Calculated properties

compound; symmetry; case; theory; surface energy per unit area [J/m2]
Zr5Al3N; P6_3/mcm, No. 193; (21-31) surface plane; r2SCAN; 1.9
W2Al; P-3m1, No. 164; (01-12) surface plane; r2SCAN; 2.7
UReB3; P63/mmc; (10-10) surface; r2SCAN; 2.9
Co3Al2Si; P4/mmm, No. 123; (110) surface plane; r2SCAN; 2.1
DyBiTe3; R3m, No. 160; (01-18) surface plane; r2SCAN+rVV10; 0.5
Ca2Pd2Sb; Fdd2, No. 43; (120) surface plane; r2SCAN; 0.8
HoAu2Zn9; I4_1/amd, No. 141; (100) surface plane; r2SCAN; 1.2
Sc4TlS2; Cmcm; (130) surface; r2SCAN+rVV10; 1.1
Hf8Sn7GeO32; Fmmm; (011) surface; r2SCAN; 1.4
KNaCl2; R-3m, No. 166; (11-23) surface plane; r2SCAN; 0.3
MgPt3; Pm-3m, No. 221; (111) surface plane; PBEsol; 1.7
Y3Ge7; Cmmm, No. 65; (061) surface plane; r2SCAN; 0.7
Ba5Pd3; C2/m; (010) surface; r2SCAN; 0.4
Lu11Y12PdO24(O2)12; Cm, No. 8; (110) surface plane; r2SCAN; 1.1
Cu2MgGeTe4; I-42m, No. 121; (001) surface plane; r2SCAN+rVV10; 0.5
LaPm2Si4; Immm, No. 71; (001) surface plane; r2SCAN; 1.0